- m-ZrO2, Al_Zr-N_O complex, charge -1, spin 1/2, on the O site with 3 Zr at a mean 2.09 Å, about C1 symmetry, nucleus: Zr with 6 O at 2.05 to 2.31 Å and 1 N at 2.22 Å, 2.22 Å from the atom with the most spin: DD-PBE0 on HSE06 geometries (remark: this charge is never the stable one) e²qQ/h (⁹¹Zr) -24.7 MHz, spin density integrated over the atom's Voronoi cell -0.006 electrons